First-principles data

CsPbBrCl2 (P4/mmm)
functional: PET-OMAD-S (machine-learned potential)
compression modulus: 22 GPa

Na₄Br₃F (No. 221)
functional: PBE
compression modulus: 22 GPa

BaSrSnTiO₆ (No. 216)
functional: SevenNet-0+D3(BJ) (machine-learned potential)
compression modulus: 160 GPa

CSi₅ (No. 12)
functional: MACE-MPA-0 (machine-learned potential)
compression modulus: 76 GPa